Computed values

[r2SCAN] MgPb2SSe2 [Imm2, #44]: mean electron mass = 0.24 m_e
[r2SCAN] RuPt12Pd3 [P4/mmm], Ag substituting for Pt (site 4 of 5), 1 in 24: density of states within about 0.4 eV of the Fermi level = 1.379 states/eV per atom
[HSE06] ScZn3GaO6 [R3m, #160]: lattice constant a = 3.262 Å, lattice constant c = 41.29 Å
[r2SCAN] CsTl4I5(010) surface [Immm, #71], 10.6 Å film: theoretical band gap = 3.07 eV
[HSE06] InAl3P4 [R3m, #160], point defect V_Al[0] (site 1 of 3), 32-atom cell (remark: doubtful): net spin moment of the cell = 0.500 μB, largest spin moment on one atom = 0.131 μB
[HSE06] Cd3HgZnS5(11-20) surface [R3m, #160], 8.1 Å film: surface energy = 0.32 J/m2
[SOGGA] CsClF [I4/mmm], (110) surface, 6.0 Å film: electron affinity = 2.48 eV
[HSE06] MgBe2S3(010) surface [Cc, #9], 10.9 Å film: surface energy = 0.59 J/m2
[PBEsol+DMFT] FeCoPt2 [I4/mmm], (100) surface, 5.7 Å film: theoretical band gap = 0.00 eV
[r2SCAN] Pt7Cu [Fm-3m, #225], point defect Sc_Pt (next to 12 Pt), 1 in 28: lattice constant a = 7.819 Å, mean distance from the doped site to its 12 nearest neighbours = 2.753 Å, change in volume per atom = 0.528 %
[PBEsol] Sc2Ru6B [Fm-3m, #225]: energy of formation = -0.21 eV/atom
[PBEsol] CuGaSn2O6 [R3, #146], point defect Pb_Ga, 1 in 4: substitution energy = 2.46 eV
[PBEsol] RuRh3 [Pm-3m], (111) surface, 8.7 Å film: work function = 5.28 eV
[r2SCAN+D3(BJ)+SOC] Ti3InN2 [P63/mmc, #194], point defect In_Ti[0] (6-fold site), 48-atom cell, from the pure elements: defect formation energy = 6.69 eV
[r2SCAN+D4] In3SeF7 [P3m1, #156], sheet, 1 layer (remark: doubtful): ionization energy = 7.89 eV
[PBEsol] lutetium oxyselenide (Lu2O2Se) [P63/mmc, #194]: hole mass (harmonic mean over directions) = 0.633 m_e, shear modulus (Hill average) = 68.38 GPa, Young's modulus (Hill average) = 174.1 GPa, elastic constant C11 = 209.6 GPa, elastic constant C12 = 95.59 GPa
[r2SCAN] Y5TiN6(010) surface [C2/m, #12], 15.1 Å film: surface energy = 2.00 J/m2
[r2SCAN] BaSrZn2SiSn [P3m1], neutral Zn vacancy (next to 3 Sn), 24-atom cell: mean outward shift of the defect site's first shell of neighbours = -0.051 Å, largest shift of a host atom = 0.051 Å
[PBEsol] GaAl4P4As [I-4, #82], point defect Sb_P, 1 in 16: substitution energy = 1.19 eV
[optB88-vdW] Ba2In3Bi2(100) surface [C2/m, #12], 5.8 Å film (remark: doubtful: it includes the strain energy of another functional's geometry): surface energy = 0.43 J/m2
[r2SCAN] Ga5As2Sb3(100) surface [I-4m2, #119], 8.4 Å film: electron affinity = 4.01 eV
[LDA] Mg2RhSi [P63/mmc], (10-10) surface, 7.2 Å film: density of states within about 0.2 eV of the Fermi level = 0.515 states/eV per atom
[r2SCAN] CaTi2O4 [Cmcm, #63], point defect Ba_Ca, 16.7% Ba: density of states within about 0.4 eV of the Fermi level = 0.405 states/eV per atom
[r2SCAN+rVV10] Sb2Se2Te [R-3m], W substituting for Sb, 1 in 14: net spin moment of the cell = 3 μB, largest spin moment on one atom = 1.821 μB
[r2SCAN] Cr2Ru [Fd-3m, #227], point defect V_Cr[0], 24-atom cell, Ru-rich: defect formation energy = 1.84 eV
[PBEsol] NiZn2O4 [Imma, #74], point defect Cu_Zn (6-fold site), 1 in 8: density of states within about 0.4 eV of the Fermi level = 0.414 states/eV per atom
[BEEF-vdW] Pt3Ni4Ge4 [P3m1, #156], point defect V_Ni[0] (next to 6 Ge, 3 Ni and 4 Pt), 33-atom cell, from the pure elements (remark: doubtful: it includes the strain energy of another functional's geometry): defect formation energy = 0.15 eV
[PBEsol] Ba2NiP [R3m, #160], point defect La_Ba (site 2 of 2), 1 in 14: density of states within about 0.4 eV of the Fermi level = 0.691 states/eV per atom
[PBEsol] BaIn2Ga(010) surface [Amm2, #38], 5.0 Å film: work function = 3.37 eV
[LDA] In2GeSTe2 [P3m1], neutral Te vacancy (next to 6 In), 24-atom cell, from the pure elements (remark: doubtful: it includes the strain energy of another functional's geometry): defect formation energy = 1.22 eV
[WC] RuSi4P4 [P1, #1], point defect Pb_P (site 2 of 4), 1 in 16 (remark: doubtful: the moment doesn't fit the electron count, so bands are partly filled on this k-mesh): net spin moment of the cell = 0.590 μB, largest spin moment on one atom = 0.105 μB
[r2SCAN+SOC] Hf2ZnC [R-3m, #166]: density of states within about 0.4 eV of the Fermi level = 0.388 states/eV per atom